Si: silicon with 1 C, 2 O and 1 H added, and 1 Si removed, structure 47439b by PBEsol → energy from the start 0.18 eV
HfO2: polar orthorhombic HfO2 with 4 C and 1 N added, and 3 O removed, in charge state +1, structure a8f32c by PBEsol → energy from the start -4.76 eV